DFT results

[Hf(C7H4O3)(H2O)6]2+ cation in aqueous media, square antiprismatic, singlet, ligand bound by 1 carboxyl O and 1 phenolic O; ligand, in any protonation state: salicylate by ωB97M-V/SMD//B3LYP-D4 with no outer waters -> IAO charge on Hf 1.79 e, intrinsic atomic orbital charge on the salicylate ligand -1.10 e, mean IAO fragment charge per aquo ligand 0.22 e, partial charge on the most positive H atom from intrinsic atomic orbital analysis 0.450 e
[Hf(C6H4O2)2(H2O)3](aq), distorted pentagonal bipyramidal, singlet, ligand bound by 4 phenolic O; ligand, in any protonation state: catecholate by ωB97M-V/SMD//B3LYP-D4 with no outer waters -> IAO charge on Hf 1.74 e, mean intrinsic atomic orbital charge per catecholate ligand -1.18 e, mean IAO fragment charge per aquo ligand 0.21 e, partial charge on the most positive H atom from intrinsic atomic orbital analysis 0.447 e
[Hf(C2O4)2(OH)2(H2O)]²⁻(aq), pentagonal bipyramidal, singlet, ligand bound by 4 carboxyl O; ligand, in any protonation state: oxalate by ωB97M-V/SMD//B3LYP-D4 with no outer waters -> IAO charge on Hf 1.68 e, mean intrinsic atomic orbital charge per oxalate ligand -1.42 e, mean IAO fragment charge per hydroxido ligand -0.51 e, net charge on the water ligand from IAO population analysis 0.18 e, partial charge on the most positive H atom from intrinsic atomic orbital analysis 0.436 e